| crystal | space group | method | result |
|---|---|---|---|
| TiCoNiIn | F-43m, No. 216 | r2SCAN | shortest Co–In bond length 2.64 angstrom; shortest Ti–Co bond length 2.64 angstrom; shortest Ti–Ni bond length 2.64 angstrom |
| Ca2TiGeO6 | P4/mmm, No. 123 | r2SCAN | shortest Ge–O bond length 1.85 angstrom; shortest Ti–O bond length 1.91 angstrom; shortest Ca–O bond length 2.67 angstrom |
| La2MgNi | P4/mmm, No. 123 | r2SCAN | shortest La–Ni bond length 3.04 angstrom; shortest La–Mg bond length 3.55 angstrom |
| MgZrAs2 | R-3m, No. 166 | r2SCAN | shortest Zr–As bond length 2.74 angstrom; shortest Mg–As bond length 2.76 angstrom |
| RbLiCu2(SO4)2(OH)·H2O | Cm, No. 8 | r2SCAN | shortest H–O bond length 0.96 angstrom; shortest S–O bond length 1.47 angstrom; shortest Li–O bond length 1.87 angstrom; shortest Cu–O bond length 1.93 angstrom; shortest Rb–O bond length 2.80 angstrom |
| C6H15Cl3N3Sc | P2_1/m, No. 11 | r2SCAN+rVV10 | shortest H–C bond length 1.09 angstrom; shortest N–C bond length 1.46 angstrom; shortest N–Sc bond length 2.33 angstrom; shortest Sc–Cl bond length 2.38 angstrom |
| La6GeSe2S3 | C2/m, No. 12 | r2SCAN+rVV10 | shortest La–S bond length 2.92 angstrom; shortest La–Ge bond length 2.99 angstrom; shortest La–Se bond length 3.05 angstrom |
| Sr2Ir3AgGe4 | P-4m2, No. 115 | r2SCAN | shortest Ir–Ge bond length 2.47 angstrom; shortest Ag–Ge bond length 2.58 angstrom; shortest Sr–Ge bond length 3.31 angstrom |
| RbTlO | C2/m, No. 12 | r2SCAN+rVV10 | shortest Tl–O bond length 2.33 angstrom; shortest Rb–O bond length 2.79 angstrom |
| V4Ni2P3 | Amm2, No. 38 | r2SCAN | shortest Ni–P bond length 2.24 angstrom; shortest V–P bond length 2.35 angstrom |
| CaNi4Zn | P-6m2 | r2SCAN | first-neighbor distance r(Ni–Ni) 2.41 angstrom; shortest Ni–Zn bond length 2.43 angstrom; shortest Ca–Zn bond length 2.87 angstrom |
| Mn2CrGe | F-43m, No. 216 | r2SCAN | shortest Cr–Ge bond length 2.67 angstrom; first-neighbor distance r(Mn–Mn) 2.67 angstrom |